r2SCAN meta-GGA run on Ti2FeIr (space group Fm-3m) finished: highest magnetic moment on any atom = 1.97 μ_B, net magnetization = 0.18 T, unsigned degree of spin polarisation at E_F = 52 %, energy by which FM order is favored over the best competing order = 38.2 meV per magnetic atom
r²SCAN+rVV10 run on K2Mn(BO3)2 (space group R-3m) finished: highest magnetic moment on any atom = 2.45 μ_B, net magnetization = 0.00 T, energy by which FM order is favored over the best competing order = -19 meV per magnetic atom
DFT (PBE) run on Pd2MnIn (space group I4/mmm) finished: highest magnetic moment on any atom = 3.99 μ_B, net magnetization = 0.00 T, unsigned degree of spin polarisation at E_F = 0.0 %, energy by which FM order is favored over the best competing order = -5 meV per magnetic atom; vs expt.: Pd2MnIn (cubic, Fm-3m): ordered moment 4.3 μB (for Mn, 4.2 K)
r2SCAN meta-GGA run on Fe3Ir3Ga2 (space group P4/mmm) finished: highest magnetic moment on any atom = 3.17 μ_B, net magnetization = 1.06 T, unsigned degree of spin polarisation at E_F = 35 %, energy by which FM order is favored over the best competing order = 11 meV per magnetic atom
r2SCAN meta-GGA run on Fe4Ni5Si3 (space group Imm2) finished: highest magnetic moment on any atom = 2.96 μ_B, net magnetization = 1.08 T, unsigned degree of spin polarisation at E_F = 30 %, energy by which FM order is favored over the best competing order = 9 meV per magnetic atom
r²SCAN+U run on ErYbVO4 (space group P-421m) (remark: 4f moments left out; the magnetic order is undecided) finished: highest magnetic moment on any atom = 1.66 μ_B, net magnetization = 0.27 T, unsigned degree of spin polarisation at E_F = 100 %, energy by which FM order is favored over the best competing order = 0.0 meV per magnetic atom
r2SCAN meta-GGA run on CaNi3 (space group R-3m) finished: highest magnetic moment on any atom = 0.51 μ_B, net magnetization = 0.22 T, unsigned degree of spin polarisation at E_F = 53 %
BEEF-vdW run on EuBrF (space group P4/nmm) (remark: the magnetic order is undecided) finished: highest magnetic moment on any atom = 6.80 μ_B, net magnetization = 1.17 T, energy by which FM order is favored over the best competing order = 0.0 meV per magnetic atom
r²SCAN+rVV10 run on MnNi3Be4 (space group I4/mmm) finished: highest magnetic moment on any atom = 2.95 μ_B, net magnetization = 0.40 T, unsigned degree of spin polarisation at E_F = 16 %, energy by which FM order is favored over the best competing order = 81 meV per magnetic atom
r2SCAN meta-GGA run on Na3Cr2H9 (space group P-3m1) finished: highest magnetic moment on any atom = 2.03 μ_B, net magnetization = 0.00 T, energy by which FM order is favored over the best competing order = -89 meV per magnetic atom
r²SCAN+U run on CaCoO2 (space group R-3m) finished: highest magnetic moment on any atom = 2.65 μ_B, net magnetization = 0.00 T, energy by which FM order is favored over the best competing order = -1 meV per magnetic atom
r2SCAN meta-GGA run on Mn2Pd (space group Pnma) finished: highest magnetic moment on any atom = 4.00 μ_B, net magnetization = 0.05 T, unsigned degree of spin polarisation at E_F = 13 %, energy by which FM order is favored over the best competing order = -158 meV per magnetic atom
r2SCAN meta-GGA run on GdSbO4 (space group I41/a) finished: highest magnetic moment on any atom = 6.89 μ_B, net magnetization = 0.00 T, energy by which FM order is favored over the best competing order = -1 meV per magnetic atom
r²SCAN+rVV10 run on Ba3H4Cl (space group R3) (remark: the magnetic order is undecided) finished: highest magnetic moment on any atom = 0.03 μ_B, net magnetization = 0.06 T, unsigned degree of spin polarisation at E_F = 68 %, energy by which FM order is favored over the best competing order = 3.4 meV per magnetic atom
r²SCAN+rVV10 run on Cu2IO6 (space group C2/c) finished: highest magnetic moment on any atom = 0.97 μ_B, net magnetization = 0.12 T
r²SCAN+rVV10 run on MnTe (space group P4222) finished: highest magnetic moment on any atom = 4.23 μ_B, net magnetization = 0.00 T, energy by which FM order is favored over the best competing order = -293 meV per magnetic atom; vs expt.: MnTe (NiAs type, P63/mmc): ordered moment 5 μB (for Mn)
r2SCAN meta-GGA run on LiAlVO3 (space group C2/m) finished: highest magnetic moment on any atom = 2.04 μ_B, net magnetization = 0.00 T, energy by which FM order is favored over the best competing order = -383 meV per magnetic atom
r2SCAN meta-GGA run on MnMo2N3 (space group P4/mmm) finished: highest magnetic moment on any atom = 2.20 μ_B, net magnetization = 0.00 T, unsigned degree of spin polarisation at E_F = 0.0 %, energy by which FM order is favored over the best competing order = -42.6 meV per magnetic atom
r²SCAN+rVV10 run on RbScVF6 (space group Imma) finished: highest magnetic moment on any atom = 2.19 μ_B, net magnetization = 0.00 T, energy by which FM order is favored over the best competing order = -3 meV per magnetic atom
r2SCAN meta-GGA run on Ba2NiFeO6 (space group R-3m) (remark: the magnetic order is undecided) finished: highest magnetic moment on any atom = 2.34 μ_B, net magnetization = 0.37 T, energy by which FM order is favored over the best competing order = 0.0 meV per magnetic atom
DFT (PBE) run on TlCrCl3 (space group I4/m) finished: highest magnetic moment on any atom = 2.95 μ_B, net magnetization = 0.00 T, energy by which FM order is favored over the best competing order = -283 meV per magnetic atom
r2SCAN meta-GGA run on CuTa2O6 (space group P42/mnm) finished: highest magnetic moment on any atom = 0.75 μ_B, net magnetization = 0.11 T, unsigned degree of spin polarisation at E_F = 100 %
r2SCAN meta-GGA run on Ac4Mn (space group P-3m1) finished: highest magnetic moment on any atom = 4.34 μ_B, net magnetization = 0.19 T, unsigned degree of spin polarisation at E_F = 15 %, energy by which FM order is favored over the best competing order = 125.6 meV per magnetic atom
r2SCAN meta-GGA run on Cr2Mo2N5 (space group I4/mmm) finished: highest magnetic moment on any atom = 2.32 μ_B, net magnetization = 0.00 T, unsigned degree of spin polarisation at E_F = 0.0 %, energy by which FM order is favored over the best competing order = -179 meV per magnetic atom
r²SCAN+U+rVV10 run on K4VBr6 (space group Im-3m) finished: highest magnetic moment on any atom = 2.60 μ_B, net magnetization = 0.00 T, energy by which FM order is favored over the best competing order = -1 meV per magnetic atom
DFT (PBE) run on LiTi5Sn3 (space group Cmcm) finished: highest magnetic moment on any atom = 0.36 μ_B, net magnetization = 0.10 T, unsigned degree of spin polarisation at E_F = 9 %, energy by which FM order is favored over the best competing order = 3.3 meV per magnetic atom
HSE06 hybrid DFT run on T′-La2CuO4 (space group I4/mmm) finished: highest magnetic moment on any atom = 0.65 μ_B, net magnetization = 0.00 T; vs expt.: La2CuO4 (Cmce): ordered moment 0.5 μB (for Cu, neutron diffraction)
r²SCAN+U run on CoFe2O4 (space group Imma) finished: highest magnetic moment on any atom = 3.96 μ_B, net magnetization = 0.47 T, energy by which FM order is favored over the best competing order = -206 meV per magnetic atom; vs expt.: CoFe2O4 (spinel, Fd-3m): saturation magnetisation 0.534 T (298 K)
r2SCAN meta-GGA run on CoPdO4 (space group Fdd2) finished: highest magnetic moment on any atom = 0.55 μ_B, net magnetization = 0.21 T, unsigned degree of spin polarisation at E_F = 100 %, energy by which FM order is favored over the best competing order = 21 meV per magnetic atom
r2SCAN meta-GGA run on tetragonal Heusler Rh2FeSn finished: highest magnetic moment on any atom = 3.38 μ_B, net magnetization = 0.81 T, unsigned degree of spin polarisation at E_F = 8 %, energy by which FM order is favored over the best competing order = 101 meV per magnetic atom; vs expt.: saturation moment per atom 0.76 μB (tetragonally distorted Heusler, from low-field study)
r2SCAN meta-GGA run on La2Cu2O5 (space group Pbam) finished: highest magnetic moment on any atom = 0.51 μ_B, net magnetization = 0.00 T, energy by which FM order is favored over the best competing order = -91 meV per magnetic atom
r2SCAN meta-GGA run on Zr6FeGa2 (space group P-62m) finished: highest magnetic moment on any atom = 1.38 μ_B, net magnetization = 0.00 T, unsigned degree of spin polarisation at E_F = 0.0 %, energy by which FM order is favored over the best competing order = -11 meV per magnetic atom